CH2C(O)CHC(CH2)O* dissociation to CH2C(O)CHC(CH)O* + H* at the (321) surface of molybdenum by harmonic transition-state theory on optB88-vdW//rev-vdW-DF2 (remark: the same calculation in rev-vdW-DF2 missed its lab check on barriers) → log10(kf/s⁻¹) at 200 °C 8.3, log10(kf/s⁻¹) at 300 °C 9.1, log10(kf/s⁻¹) at 400 °C 9.6, log10 kb (s⁻¹ per site, unit coverages) at 300 °C 2.2
the reaction Ru(dmpd)2* → Ru(CH3C(CH)CHC(CH2)CH3)(dmpd)* + H* on Ru(0001) precovered with 10.1 H per nm², 1.59 nm² cell, dmpd: 2,4-dimethylpentadienyl by harmonic transition-state theory on RPBE//rev-vdW-DF2 (remark: the barrier may be too high, as the path starts above the reactants' lowest state; the search may have missed a lower arrangement of the layer; only an estimate, as no saddle converged; may be too fast, as any rise to the separated fragments isn't counted; the reactant is unbound in this method, so this means little) → log10(kf/s⁻¹) at 200 °C 2.0, log10(kf/s⁻¹) at 300 °C 3.8, log10(kf/s⁻¹) at 400 °C 5.1
*RhCl(PF3)2 + *Al → *Rh(PF3)2 + *AlCl on Rh(111) by harmonic transition-state theory on r²SCAN+rVV10//rev-vdW-DF2 (remark: the same calculation in rev-vdW-DF2 missed its lab check on barriers; the slab's lower magnetic state isn't used) → lg(kf/s⁻¹) at 200 °C, site-normalised, unit coverages 10.5, lg(kf/s⁻¹) at 300 °C, site-normalised, unit coverages 11.0, lg(kf/s⁻¹) at 400 °C, site-normalised, unit coverages 11.3
surface reaction CH4_ads → CH3_ads + H_ads on Ir(111) with 5.8 × 10¹⁴ cm⁻² of preadsorbed I, 1.03 nm² cell by harmonic transition-state theory on optB88-vdW//rev-vdW-DF2 (remark: the same calculation in rev-vdW-DF2 missed its lab check on clean surfaces' barriers) → log10(kf/s⁻¹) at 200 °C 1.1, log10(kf/s⁻¹) at 300 °C 2.8, log10(kf/s⁻¹) at 400 °C 3.9, log10 kb (s⁻¹ per site, unit coverages) at 300 °C 5.8, log10 of the reactive sticking coefficient at 300 °C, neglecting site blocking by the layer -8.0